DFT results

[HSE06] monoclinic HfO2 [P21/c], Mg on Hf's site next to Sc on Hf's site, charge 0, spin 1/2, about C1 symmetry, nucleus: O with 1 O at 1.33 Å, 1 Sc at 2.28 Å, 1 Hf at 2.30 Å and 1 Mg at 2.44 Å, with the most spin: ¹⁷O isotropic hyperfine coupling constant = -45.4 MHz, anisotropic part b of the ¹⁷O hyperfine interaction (A∥ = a_iso + 2b) = -78.3 MHz, site spin magnetisation (Voronoi-cell integration) = 0.435 electrons, s-orbital spin population in the atom's PAW sphere = 0.008 electrons, integrated p spin density inside the atomic PAW sphere = 0.368 electrons
[HSE06] corundum (aluminum oxide), carbon-zinc pair (CO–ZnAl), charge +2, spin 1/2, about C1 symmetry, nucleus: O with 3 Al at 1.79 to 1.91 Å, 2.59 Å from the atom with the most spin: ¹⁷O isotropic hyperfine coupling constant = -18.4 MHz, anisotropic part b of the ¹⁷O hyperfine interaction (A∥ = a_iso + 2b) = -7.21 MHz, e²qQ/h for ¹⁷O = 2.64 MHz, ηQ = 0.59, site spin magnetisation (Voronoi-cell integration) = 0.042 electrons, s-orbital spin population in the atom's PAW sphere = 0.002 electrons
[r2SCAN on HSE06 geometries] ordered Hf₀.₅Zr₀.₅O₂ [#7], gallium-hydrogen pair (Ga_Hf–Hᵢ), polar orthorhombic phase, Hf and Zr in alternate (001) planes, charge -1, spin 1/2, about C1 symmetry, nucleus: O with 1 Hf at 1.98 Å and 1 Zr at 2.04 Å, 2.47 Å from the atom with the most spin (remark: this charge is never the stable one; in a test radical the isotropic part was over 25% off the all-electron value): ¹⁷O isotropic hyperfine coupling constant = -45.3 MHz, anisotropic part b of the ¹⁷O hyperfine interaction (A∥ = a_iso + 2b) = -5.52 MHz
[r2SCAN on HSE06 geometries] monoclinic zirconium dioxide, aluminum-scandium pair (AlZr–ScZr), charge -1, spin 1/2, about C1 symmetry, nucleus: O with 1 Al at 1.86 Å and 2 Zr at 2.04 to 2.16 Å, 2.66 Å from the atom with the most spin (remark: this charge is never the stable one; in a test radical the isotropic part was over 25% off the all-electron value): ¹⁷O isotropic hyperfine coupling constant = -9.32 MHz, anisotropic part b of the ¹⁷O hyperfine interaction (A∥ = a_iso + 2b) = -7.91 MHz